one CO molecule on free-standing graphene with a six-atom hole (one ring) by RPBE-D3(0) on r²SCAN+rVV10 geometries (remark: r2SCAN+rVV10 missed its lab check on the few such cases measured; one such state, which may not be the lowest) → energy relative to the free gas (dissociated and chemisorbed) -4.53 eV